Q: What does hybrid DFT (HSE06) give for substitutional C at the Si site near the interface between SiO2 and the polar faces of 4H-SiC (0.9 Å into the amorphous SiO2 from interface 2, the C face, (000-1), of 4H-SiC against SiO2, at a site bonded to 1 C + 3 O) (remark: one site in one model; shallow levels aren't counted)?
A: The most stable charge state from the VBM to the CBM of 4H-SiC is 0.00 e.